First-principles data

Calculations on bis(ethylcyclopentadienyl)ruthenium adsorbed on a full inhibitor layer of aniline (bound by aniline → C6H6N* + ½ H2; 3.9 per nm²) on molybdenum (110) surface with an ordered (2×1) oxygen adlayer in three-fold hollows at half-monolayer coverage (1.82 nm² surface unit cell) with r²SCAN+rVV10 (remark: not checked against measurements) yield an adsorption energy for molecular (undissociated) adsorption, negative if favorable of -0.71 eV.

Calculations on the reaction WF6 → WF5* + F* on W (110), bare (1.13 nm² surface unit cell) with optB88-vdW//r²SCAN+rVV10 (remark: not checked against measurements) yield an E(adsorbed products) − E(separated reactants) of -3.06 eV.

Calculations on the reaction Ru(EtCp)* + H2 → RuH* + EtCpH on amorphous WO3 with 4.1 OH per nm² (a model of tungsten's native oxide), carrying the product of O-H* + Ru(EtCp)(dmpd) → O-Ru(EtCp)* + Hdmpd (cell footprint 1.46 nm², gas pressure set to 10 Pa) with transition-state theory on rev-vdW-DF2//r²SCAN+rVV10 (remark: not checked against measurements; a lower path may exist; a structure isn't fully relaxed; one patch of a glass that a learned potential made; the precursor's own reaction is doubtful; the product can fall back, so it assumes a further step that takes 1 s; with estimated vibrations) yield a base-10 logarithm of the per-site net rate in s⁻¹ at 150 °C, assuming no competing reactions of -12.7, a base-10 logarithm of the per-site net rate in s⁻¹ at 250 °C, assuming no competing reactions of -12.4, a base-10 logarithm of the per-site net rate in s⁻¹ at 350 °C, assuming no competing reactions of -12.3 and a base-10 logarithm of the per-site net rate in s⁻¹ at 450 °C, assuming no competing reactions of -12.2.

Calculations on ZrCl4 adsorbed on a full inhibitor layer of (dimethylamino)trimethylsilane (bound by SiMe3(NMe2) + H* → SiC3H9* + C2H7N; 2.5 per nm²) on OH-terminated amorphous HfO₂ (6.7 OH nm⁻²) (1.19 nm² surface unit cell) with transition-state theory on optB88-vdW//r²SCAN+rVV10 (remark: not checked against measurements; one patch of a glass that a learned potential made; with estimated vibrations) yield an Arrhenius E_des for intact molecular desorption at 250 °C of 1.11 eV, a base-10 logarithm of the rate constant for desorption of the intact molecule in s⁻¹ at 150 °C of 5.8, a base-10 logarithm of the rate constant for desorption of the intact molecule in s⁻¹ at 250 °C of 8.3 and a base-10 logarithm of the rate constant for desorption of the intact molecule in s⁻¹ at 350 °C of 10.0.

Calculations on the reaction Mo(CO)6 → Mo(CO)5* + CO at a full inhibitor layer of octylphosphonic acid (bound by OctPO3H2 + NH2* → PC8H18O3* + NH3; 4.3 per nm²) on amorphous Si₃N₄, surface groups: 4.3 NH₂/nm² + 4.3 NH/nm² (1.16 nm² surface unit cell) with r²SCAN+rVV10 (remark: not checked against measurements; from a constrained structure, not a true saddle; its edge-sharing tetrahedra may be unusually reactive; one patch of a glass that a learned potential made; other bonds change too; the slab has a lower form) yield a transition-state energy referenced to the reactants at infinite separation of 8.05 eV, an E_a from the adsorbed state of 8.54 eV and a ΔE_TS, inhibited minus uninhibited surface, each at its best site of 7.51 eV.

Calculations on the reaction [C4H9O3P]H* + Hf(NMe2)4 → [C4H9O3P]Hf(NMe2)3* + HNMe2 (Hf(NMe2)4 = tetrakis(dimethylamido)hafnium) at a full inhibitor layer of butylphosphonic acid (bound by BuPO3H2 + OH* → PC4H10O3* + H2O; 3.4 per nm²) on a-MoO₃ surface (4.1 OH nm⁻²) representing the native oxide of molybdenum (1.46 nm² surface unit cell) with r²SCAN+rVV10 (remark: not checked against measurements; a chelated product may be lower; may be too low, as electrons probably enter the slab's coarsely sampled conduction band; one patch of a glass that a learned potential made) yield an E(adsorbed products) − E(separated reactants) of -2.78 eV and a ΔE_r for non-interacting reactants going to non-interacting products of -1.87 eV.

Calculations on the reaction CoCp(CO)2 → Co(C5H5)(CO)* + CO* (CoCp(CO)2 = dicarbonyl(cyclopentadienyl)cobalt) at a full inhibitor layer of acetylacetone (enol) (bound by Hacac → C5H7O2* + ½ H2; 2.7 per nm²), less one molecule per cell, on Co (0001), bare (cell footprint 1.47 nm², gas pressure set to 10 Pa) with transition-state theory on r²SCAN+rVV10 (remark: not checked against measurements; a structure isn't fully relaxed; from a constrained structure, not a true saddle; with estimated vibrations) yield a log10(k_−1/s⁻¹) for the reverse step at 250 °C of 9.0.

Calculations on the reaction Ru(acac)3 → Ru(acac)2* + acac* (Ru(acac)3 = tris(acetylacetonato)ruthenium) at a full inhibitor layer of bis(dimethylamino)dimethylsilane (bound by SiMe2(NMe2)2 → SiC6H17N2* + ½ H2; 1.9 per nm²), less one molecule per cell, on Ru (0001), bare (cell footprint 1.57 nm², gas pressure set to 10 Pa) with transition-state theory on optB88-vdW//r²SCAN+rVV10 (remark: not checked against measurements; from a constrained structure, not a true saddle; the top may be a constrained point on the way into the layer; with estimated vibrations) yield a log10 of the rate constant from the adsorbed state in s⁻¹ at 250 °C of -6.6.